Calculated properties

- breakdown of CNH2 already adsorbed on N/Ti-terminated TiN(100) into NH2* and adsorbed C: r²SCAN+rVV10//rev-vdW-DF2 (remark: not checked against measurements) reaction energy (each species adsorbed separately) -0.15 eV
- low-density a-InGaZnO4 model with ρ = 5.24 g·cm⁻³, O atom (neighbours Zn at 1.96 Å (which has 4 O), Zn at 1.98 Å (4 O), In at 2.19 Å (6 O), In at 2.22 Å (4 O); 2.51 Å from the defect) at an O vacancy (charge 0; the missing O was bonded to 2 In and 1 Zn; nearest metals In at 1.6 Å, In at 1.7 Å, Zn at 2.2 Å, Ga at 3.2 Å and Zn at 3.3 Å): LAK on r²SCAN geometries (remark: such values missed their lab check; a learned potential made the glass) quadrupole coupling C_Q of ¹⁷O -1.92 MHz, field-gradient asymmetry η 0.71
- AlN, (Si_Al + v_Al) complex, lowest-energy structure taken separately for each charge: HSE06 (remark: not checked against measurements) transition level above valence band (-1/-2) 2.47 eV, pressure coefficient of the transition level's height above the valence band (-1/-2) 5 meV/GPa, pressure coefficient of the transition level's depth below the conduction band (-1/-2) 38 meV/GPa
- reactant complex of the gas-phase oxidative addition Rh(Me-amd)(CO)2 + HCl → RhH(Me-amd)Cl(CO)2, singlet; Me-amd: N,N'-dimethylacetamidinate: PW6B95-D3(BJ)//ωB97X-D3(BJ) (remark: not checked against measurements) enthalpy at 298 K relative to the separated reactants -26.9 kJ/mol
- elementary step CH2NC(CH3)NC* + O* → CHNC(CH3)NC* + OH* on Ru(10-15): rev-vdW-DF2 C-H distance in the transition state (breaking bond) 1.43 Å, H-O distance in the transition state (forming bond) 1.30 Å, magnitude of the transition state's imaginary frequency (rigid slab) 1557 cm-1, net Bader charge on the adsorbate in the transition state -1.72 e, zero-point correction to the forward barrier -0.14 eV
- clean tungsten (110) surface, reaction MoCl5 → MoCl4* + Cl* at a full inhibitor layer of CF3COOH (bound by CF3COOH → C2OF3* + O* + ½ H2; 3.4 per nm²), 1.48 nm² surface unit cell: rev-vdW-DF2//r²SCAN+rVV10 (remark: not checked against measurements; from a constrained structure, not a true saddle) transition-state energy (relative to the separated reactants) -0.59 eV, shift of the transition-state energy by the inhibitor (inhibited less uninhibited surface, each at its best site) 5.55 eV
- RhSi (P213), free-standing 0.75 nm diameter [111] nanowire, 28 atoms per repeat, as Rh14Si14: r²SCAN (remark: this method missed its lab check on elements' work functions; partly reconstructed from the ideal cut; counted from a Fermi level inside its gap) work function 4.69 eV
- Nb, (Zn_Nb + v_Nb) complex, ground-state configuration along the migration path: PBEsol (remark: this method missed its lab check) relaxation volume -11.8 Å³
- H⁺ fragment ion production via e⁻ + TaH2F3 → TaHF3 + H⁺ + 2e⁻ in the gas phase: B2GP-PLYP-D3(BJ)//ωB97X-D3(BJ) (remark: not checked against measurements) thermochemical threshold energy at 0 K 16.35 eV
- HfO2 (Pca21), interstitial K: r²SCAN with HSE06 band edges (remark: the carriers may be the host's own; a lower state may be missing; a further charge may be stable) highest stable charge 1 e, lowest stable charge 0.00 e
- partially Br-substituted Si(110):H (one H per top Si atom, 9.6 H nm⁻² exchanged for Br), removal of one surface atom as SiBr(g), surface unit cell of 1.25 nm²: r²SCAN+rVV10 (remark: not checked against measurements; a rebuilt layer, which a real surface needn't reach; an upper bound) removal energy (at the easiest site found, with any ligands taken from the surface) 5.33 eV
- C2H4 adspecies on the Al termination of RuAl(100): RPBE//rev-vdW-DF2 (remark: the same calculation in rev-vdW-DF2 missed its lab check) adsorption energy (negative if bound) -0.50 eV, formation energy (against CH4(g) and H2(g)) 1.93 eV
- 4H-SiC (P63mc), F on C's site next to P on C's site, 4H polytype, charge +1, C1 symmetry, atom: the defect's F, with 1 Si as neighbours: r²SCAN single-atom (Einstein) wavenumber (stiffest axis, with all other atoms held) 606 cm-1, single-atom (Einstein) wavenumber (middle axis, with all other atoms held) 233 cm-1, single-atom (Einstein) wavenumber (softest axis, with all other atoms held) 211 cm-1
- the gas-phase dissociation Ta(NtBu)(NEt2)2⁻ → Ta(NEt2)2⁻ + NtBu: ωB97M-V//ωB97X-D3(BJ) (remark: not checked against measurements; a ground state's spin is unsure) dissociation energy at 0 K 6.27 eV
- alpha-quartz SiO2 (P3221), Ir on Si's site, net spin 3 μB at charge 0 and 2 μB at charge -1, in a metastable form at charge -1: r²SCAN + one-dimensional multiphonon theory with HSE06 coupling (remark: from an extrapolated curve; other routes probably dominate; such values missed their lab check badly, and real capture can be far faster) direct multiphonon capture cross-section at 300 K (electron capture at charge 0) 1.5e-22 cm²
- Sn_2 supported on hydroxylated α-Al2O3 (0001) with 15.3 bridging OH/nm², lowest-energy structure found, unreacted with the surface: HSE06+D3(BJ)//r²SCAN+rVV10 (remark: the same calculation in r2SCAN+rVV10 missed its lab check) binding energy per atom against isolated adatoms (positive if bound) 0.74 eV, energy to detach one atom as an isolated adatom 1.48 eV, binding energy per atom against free atoms (positive if bound) 2.17 eV
- polar orthorhombic (Pca21) HfO2 with Nd on 12.5% of the cation sites and compensating vacancies on 3.12% of the O sites, stress-free, one quasi-random Hf28Nd4O62 cell, single domain, axis 1 the long one and 3 along the polarization as counted from fluorite: HSE06 (remark: not checked against measurements; the polar phase is strongly distorted) piezoelectric constant e33 -0.43 C/m², piezoelectric constant e31 -0.57 C/m², piezoelectric constant e32 -0.64 C/m², piezoelectric constant e15 0.11 C/m², piezoelectric constant e24 0.61 C/m²
- one Ca atom on free-standing pristine monolayer 1H-MoS2: HSE06+rVV10 on r²SCAN+rVV10 geometries (remark: the same calculation in r2SCAN+rVV10 missed its lab check) binding energy (at its deepest site, against the free atom, positive if bound) 1.55 eV, energy relative to the free atom (at the transition state for passing through) 4.58 eV
- gas-phase dissociative ionization e⁻ + Hf(NMe2)2(OEt) → Hf(NMe2)(OEt) + NMe2⁺ + 2 e⁻: r²SCAN-D4//ωB97X-D3(BJ) (remark: not checked against measurements; a ground state's spin is unsure; the ion is taken intact, though it has a lower isomer) thermochemical threshold energy at 0 K 12.57 eV
- otherwise clean In0.25Ga0.75N(10-10), reaction Mg(C5H5)2(g) + NH2* → NH(MgC5H5)* + C5H6(g) (exchange with a surface group; the two bonds swap partners) at a surface Ga atom, a neighbouring N bears H, 1.39 nm² cell: HSE06-D3(BJ)//r²SCAN+rVV10 (remark: not checked against measurements; a higher saddle may lie on the way; a lower path may exist; crowded by its periodic images; one random arrangement of the alloy; the saddle covers only a later part of the step) activation barrier (from the start of the path) 1.85 eV, transition-state energy (relative to the separated reactants) -1.15 eV, reverse barrier (from the adsorbed products) 0.51 eV
- Cu2O(100) with 5.6×10¹⁴ cm⁻² bridging OH (copper native oxide model), reaction O-H* + Ru(tmm)(CO)3 → O-Ru(CO)3(tmm·H)* (Ru(tmm)(CO)3 = tricarbonyl(trimethylenemethane)ruthenium) at a full inhibitor layer of 3-hexyne (bound by hexyne + H* → C6H11*; 2.8 per nm²), less one molecule per cell,, 1.43 nm² surface unit cell, gas-phase pressure of 10 Pa: transition-state theory on optB88-vdW//r²SCAN+rVV10 (remark: not checked against measurements; with estimated vibrations) Arrhenius activation energy of the reaction from the adsorbed state (250 °C) 1.62 eV, log10 of the rate constant of the reaction from the adsorbed state in s⁻¹ (250 °C) -2.7, log10 of the reverse rate constant in s⁻¹ (250 °C) 6.2, log10 of the forward rate per site in s⁻¹, ignoring the reverse reaction (250 °C) -7.5
- Pd2Ca3 (R-3, #148), structure optimized with r2SCAN: HSE06 + Boltzmann transport with a constant mean free path (remark: the same calculation in r2SCAN missed its lab check; a component's sign depends on the scattering that is assumed) ordinary weak-field Hall coefficient at 295 K (negative if electron-like) (field along a) -0.727 ×10⁻¹⁰ m³/C, ordinary weak-field Hall coefficient at 295 K (negative if electron-like) (field along c) -6.92 ×10⁻¹⁰ m³/C, ordinary weak-field Hall coefficient at 295 K (negative if electron-like) (averaged over directions) -2.79 ×10⁻¹⁰ m³/C
- gaseous IrO2, name: iridium dioxide: ωB97M-V//ωB97X-D3(BJ) change in the cation's energy on relaxing from the neutral's geometry -0.14 eV, change in the anion's energy on relaxing from the neutral's geometry -0.04 eV
- bare Cu(111), intact adsorbed pyridine, coverage 1.14 per nm²: r²SCAN on r²SCAN+rVV10 geometries work function with the adsorbate 3.21 eV
- Al2O3-on-Al0.25Ga0.75N heterostructure with (0001) substrate orientation, Al atom (bonded to 4 O at 1.74 to 1.83 Å; 3.4 Å from the defect's centre; 1.9 Å into the amorphous Al2O3 from the interface at the N face (000-1) of Al0.25Ga0.75N) at an O vacancy (charge +2; 2.9 Å into the amorphous Al2O3 from the interface at the N face (000-1) of Al0.25Ga0.75N) in a stack: PBEsol ΔSCF on HSE06 geometries (remark: atoms' shifts narrowly missed their lab check; one small model of the interface; the glass has partly ordered; includes a wider rearrangement of the stack; atoms move off their sites; the frozen core made Al's shifts 12% off in test molecules) core-level Al 2p binding-energy shift (relative to the same atom without the defect) 1.78 eV, initial-state part of the Al 2p shift (relative to the same atom without the defect) 1.89 eV, final-state (screening) part of the Al 2p shift (relative to the same atom without the defect) -0.11 eV
- 180° domain wall on the (31-40) plane in wurtzite GaN, IDB* inversion domain boundary, kinks every 3½ unit cells, wall step by motion of these kinks, biaxial strain of +1% normal to the c axis: HSE06 on r²SCAN+rVV10 geometries (remark: not checked against measurements; small changes of the gap are unreliable) theoretical band gap (of a single domain, on the supercell's k-mesh) 3.10 eV, theoretical band gap (with the walls, on the supercell's k-mesh) 3.08 eV, valence band edge relative to a single domain's 0.05 eV, conduction band edge relative to a single domain's 0.02 eV
- Al, Al-vacancy-assisted migration of Al-site Zr, path: the lowest for long-range travel: r²SCAN (remark: the same calculation in PBEsol missed its lab check) migration volume (positive if pressure raises the barrier) -1.9 Å³, slope of the migration barrier with tensile biaxial strain in the (111) plane (minimum over orientations) -3 meV/%, slope of the migration barrier with tensile biaxial strain in the (111) plane (maximum over orientations) 29 meV/%, slope of the migration barrier with tensile strain under uniaxial stress along [100] (minimum over orientations) -86 meV/%, slope of the migration barrier with tensile strain under uniaxial stress along [100] (maximum over orientations) 48 meV/%
- the aqueous equilibrium [WO2F2(H2O)2] + HF ⇌ [WOF3(OH)(H2O)] + H2O: PBE0-D3(BJ)/SMD//B3LYP-D4 with no outer waters (remark: not checked against measurements, and ωB97M-V/SMD's mean absolute error on binding constants is 8.1 log units) log10 of the equilibrium constant at 25 °C 3.3
- dissociation of adsorbed MoOCl4 into adsorbed MoCl4 and O on O-precovered Mo(110) (10.7 O atoms per nm²), 1.12 nm² surface supercell: harmonic transition-state theory on r²SCAN+rVV10//rev-vdW-DF2 (remark: the same calculation in rev-vdW-DF2 missed its lab check on clean surfaces' barriers; the layer rearranges into a higher form than its reference, and a lower one may exist; a pose with a barely broken bond is lower; an adsorbed state may be short-lived; it may split as it lands; the layer has a lower arrangement that the search missed; the barrier may be far too high, as the path may not begin at the reactant's lowest pose; may be too fast, as any rise to the separated fragments isn't counted) log10 of the forward rate constant in s⁻¹ (200 °C) 1.6, log10 of the forward rate constant in s⁻¹ (300 °C) 3.4, log10 of the forward rate constant in s⁻¹ (400 °C) 4.7
- splitting of chemisorbed CH3CH(CH3)NCH2 into adsorbed CH3CH(CH3)NCH and a hydrogen adatom on Si-terminated CoSi2(111): r²SCAN+rVV10//rev-vdW-DF2 (remark: the same calculation in rev-vdW-DF2 missed its lab check) activation barrier from the adsorbed reactant 0.62 eV, energy of the transition state relative to the gas-phase reactant -1.16 eV
- adsorbate-free Ir(111), reacted SiMe3(NHSiMe3) (split into C4H13NSi2 (on Ir) and 2 × CH3 (on Ir)), adsorbed at an areal density of 0.98/nm²: r²SCAN on r²SCAN+rVV10 geometries (remark: other products may be lower) work function with the adsorbate 3.91 eV
- β-Si3N4, (B_Si + Si_N) complex, charge +2, C1 symmetry, local vibrational mode: the 2nd highest of 2, in a phonon gap: r²SCAN (remark: its lab check passed, but had no case like this; may lie within the host's longitudinal optical band) harmonic wavenumber 772 cm-1, harmonic wavenumber (¹⁰B in place of ¹¹B at the defect's B) 776 cm-1